RPBE on rescaled r²SCAN geometries gives an isolated 0.92 nm thick (100) slab of Mo3 Si1 (space group Pm-3n) (7 atomic planes, Mo/Si termination top and bottom) a DOS at EF of 0.751 states/(eV atom).